formula & case & method & mean Zr-Cl bond length [Å] & mean Zr-N bond length [Å] & shortest intermolecular H-H contact [Å] & shortest intermolecular Cl-H contact [Å] & shortest intermolecular C-H contact [Å] \\
\hline
solid Zr(C12H24N3)2Cl2 (C12H24N3 has SMILES CC(C)N=C([N-]C(C)C)N1CCCCC1) & molecular crystal, space group P-1, 2 formula units per primitive cell, hypothetical packing copied from the Ti analogue & rev-vdW-DF2 & 2.460 & 2.227 & 2.07 & 2.72 & 2.78 \\